First-principles data

Compound, Space group, Case, Method, Result
POCl₃, Pmn2₁, -, HSE06+D3, calculated min. direct gap 6.497 eV; median optical transition energy E_med 11.88 eV
TlAuCdS₂, P2/c, on the lattice of TlAgCdS2, GW (G0W0 from r²SCAN), calculated min. direct gap 2.261 eV
TlKS, Pnma, -, HSE, calculated min. direct gap 2.029 eV; hole effective mass m_h* harmonically averaged over directions 1.851 m_e
C₆H₁₀Cl₄N₄Pt, P1̄, at 1.5 GPa, rVV10, calculated min. direct gap 2.197 eV